Simulation summary

crystal; symmetry; system; functional; remark; result
Mo2C; Pbcn; V_C–H complex, H adjacent to 6 Mo; r²SCAN; -; "minimum H-Mo distance 2.05 Å; H–vacancy distance (vacancy on the nearest ideal C site) 0.02 Å"
H-decorated Σ17 [001](530) symmetric tilt GB of bcc-Mo; -; interstitial solute, 3.46×10¹⁴ atoms/cm²; r²SCAN; the solute changed the boundary's structure; "shortest H–Mo interatomic distance 1.96 Å; hydrogen solute charge by Bader partitioning -0.48 e; solute-induced expansion normal to the boundary (relative to the clean boundary) 0.06 Å"
AlMo3; Pm-3n; V_Al–H complex, H adjacent to 3 Mo; r²SCAN; -; "minimum H-Mo distance 1.95 Å; H–vacancy distance (vacancy on the nearest ideal Al site) 1.19 Å"